First-principles data

TASK on r²SCAN geometries predicts that Zn₂SnO₄ (P₄₁₂₂) with 12.5% Ce substitution for Sn (1.5×10²¹ cm⁻³) (periodic dopants in the neutral charge state, lattice vectors of the r2SCAN-relaxed undoped host, spin-orbit effects omitted) (remark: not checked against measurements) has a ratio of free-carrier concentration in the host bands to dopant concentration of 0.00.
r²SCAN on r²SCAN+rVV10 geometries predicts that S-site-doped 2H-WS₂ (P63/mmc) with an atomic ratio Se/(S + Se) of 1% (3.7×10²⁰ cm⁻³) (layered bulk, periodic dopants (q = 0), undoped r2SCAN+rVV10 cell, w/o SOC) (remark: not checked against measurements) has a ratio of free-carrier concentration in the host bands to dopant concentration of 0.00.
HSE06 on r²SCAN geometries predicts that diamond (Fd-3m structure) in which silicon substitutes for 1.56% of the carbon atoms (2.8×10²¹ impurities per cubic centimeter) (periodic dopants in the neutral charge state, lattice vectors of the r2SCAN-relaxed undoped host, spin-orbit effects omitted) (remark: not checked against measurements) has a ratio of free-carrier concentration in the host bands to dopant concentration of 0.00 and a computed band gap Eg of the undoped host of 5.295 eV.
TASK on r²SCAN geometries predicts that 4H-SiC (P63mc) with Mn on 6.25% of the C sites (3.0×10²¹ cm⁻³) (periodic array of neutral dopants, site beside 4 Si (hexagonal), at the undoped r2SCAN lattice, site symmetry m, no spin-orbit coupling) (remark: not checked against measurements; another form is close in energy, and other methods may prefer it; one dopant per cell can't show mixed charge states) has a ratio of free-carrier concentration in the host bands to dopant concentration of 0.00.
LAK on r²SCAN geometries gives hexagonal SiC (4H, P6₃mc) with 1.3×10²¹ Ti atoms/cm³ occupying 2.78% of the Si positions (ordered array of neutral impurities on quasi-cubic (k) sites, 4 nearest-neighbor C, pure host's r2SCAN lattice, local symmetry 3m, spin-orbit coupling neglected) (remark: not checked against measurements; another form is close in energy, and other methods may prefer it) a ratio of free-carrier concentration in the host bands to dopant concentration of 0.00.
LAK on r²SCAN geometries predicts that Zn2SnO4 (P4122) with Mo on 6.25% of the Sn sites (7.7×10²⁰ cm⁻³) (periodic array of neutral dopants, at the undoped r2SCAN lattice, no spin-orbit coupling) (remark: not checked against measurements; one dopant per cell can't show mixed charge states) has a ratio of free-carrier concentration in the host bands to dopant concentration of 0.00.
LAK on r²SCAN geometries predicts that InAlP2 (P-4m2) with Ge on 3.12% of the In sites (3.4×10²⁰ cm⁻³) (ordered alloy, periodic array of neutral dopants, at the undoped r2SCAN lattice, no spin-orbit coupling) (remark: not checked against measurements; one dopant per cell can't show mixed charge states) has a ratio of free-carrier concentration in the host bands to dopant concentration of 0.00.